Crystal & Method & Remark & Work of separation (WoS) [J/m2] \\
\hline
rock-salt NdSb (100)/cubic BaZrO$_3$ (100) stack & r²SCAN+rVV10 & this method failed a lab check: work of separation & 0.83 \\